Computed values

AlW2Mo5 in I4/mmm, #139 was studied in HSE06, where its elastic constant C33 equals 382.9 GPa, its elastic constant C44 equals 114.2 GPa, its Poisson's ratio (Hill average) equals 0.308, its longitudinal speed of sound in a polycrystal equals 5.986 km/s, its transverse speed of sound in a polycrystal equals 3.152 km/s and its elastic Debye temperature equals 421.7 K.